{"compound": "lone Cu ad-atom directly on GaAs(110), with no layer in between", "method": "r2SCAN+rVV10", "distance to the closest Ga atom at the transition state for the easiest surface hop [angstrom]": 2.38, "hTS of the easiest hop (zero at the clean surface's outermost atom) [angstrom]": -0.07, "Bader charge at the transition state of the lowest-barrier hop [e]": 0.20, "abs(ms) of the adatom from Hirshfeld partitioning, saddle point of the lowest-barrier hop [μB]": 0.15}